DFT results

At the CCSD(T)//ωB97X-D3(BJ) level, NH$_{2}$⁻ formation from SbBr$_{2}$(NH$_{2}$) by gas-phase DEA with loss of neutral SbBr$_{2}$ (remark: not checked against measurements) shows a thermochemical threshold E$_{th}$(0 K) of 2.09 eV.

According to B2GP-PLYP-D3(BJ)//ωB97X-D3(BJ), dissociative electron ionisation of isolated TiCl$_{3}$(OH) (products: TiCl$_{3}$, OH⁺, 2 e⁻) (remark: not checked against measurements) has a thermochemical threshold E$_{th}$(0 K) of 17.44 eV.

At the r2SCAN-D4//ωB97X-D3(BJ) level, the gas-phase EI fragmentation pathway TiF(OH)$_{2}$ + e⁻ → Ti(OH)$_{2}$ + F⁺ + 2e⁻ (remark: not checked against measurements) shows a thermochemical threshold E$_{th}$(0 K) of 23.99 eV.

According to ωB97M-V//ωB97X-D3(BJ), the gas-phase dissociative electron attachment e⁻ + C6H6 → Ph + H⁻ (parent molecule: benzene) (remark: not checked against measurements) has a thermochemical threshold E$_{th}$(0 K) of 4.07 eV.

At the ωB97M-V//ωB97X-D3(BJ) level, the gas-phase dissociative electron attachment e⁻ + nHexNH2 → CH3CH2CH2CH2CH2CH2NH⁻ + H (parent molecule: hexylamine) (remark: not checked against measurements) shows a thermochemical threshold E$_{th}$(0 K) of 3.52 eV.

According to PBE0-D3(BJ)//ωB97X-D3(BJ), the gas-phase dissociative ionization e⁻ + SiF2(NEtMe) → SiF(NEtMe)⁺ + F + 2 e⁻ (remark: not checked against measurements) has a thermochemical threshold E$_{th}$(0 K) of 13.04 eV.

At the B2GP-PLYP-D3(BJ)//ωB97X-D3(BJ) level, the gas-phase dissociative ionization e⁻ + SnMe(vinyl) → Sn(vinyl)⁺ + CH3 + 2 e⁻ (remark: not checked against measurements) shows a thermochemical threshold E$_{th}$(0 K) of 9.01 eV.

At the r2SCAN-D4//ωB97X-D3(BJ) level, electron-impact cracking of CF$_{3}$CH$_{2}$CH$_{3}$ gas to CF$_{3}$⁺ + C$_{2}$H$_{5}$ + 2e⁻ (parent molecule: 1,1,1-trifluoropropane) shows a thermochemical threshold E$_{th}$(0 K) of 13.05 eV.